First-principles data

Formula & Theory & Energy-gap Stark shift [meV] & Gate voltage [V] & Capacitive effective thickness [nm] \\
\hline
H|Ge2|CH3 at −2.5% strain with 22×10¹² electrons per cm² & r2SCAN meta-GGA & -11 & 3.39 & 1.66 \\